## CLaMo₂Si₂ (P4/mmm)
HSE06 results
computed band-gap energy: 0.00 eV

## F₂O₃S₂Sn (P3₁21)
rev-vdW-DF2 results
DOS near E_F (about ±0.4 eV): 0.100 states/eV per atom